Calculated properties

DFT (r2SCAN) run on Hf2PdSi2 [Immm] finished: states at the Fermi level = 0.47 per eV per atom
r2SCAN+U run on Co2InSnO6 [R3] finished: volume = 11 Å³ per atom
DFT (r2SCAN) run on CaGe2NbO7 [C2] finished: other spins edge below the valence band top = 3.65 eV, other spins edge above the conduction band bottom = 0.36 eV
DFT (r2SCAN) run on Ca2Zn2Ge [C2/m] finished: electrons per atom (filled shells, Zn 3d) = 10, band centre from the Fermi level (filled shells, Zn 3d) = -7.31 eV, electrons per atom (filled shells, Ge 4s) = 1.7, band centre from the Fermi level (filled shells, Ge 4s) = -8.26 eV, electrons per atom (filled shells, Ge 4p) = 4.3, band centre from the Fermi level (filled shells, Ge 4p) = -2.04 eV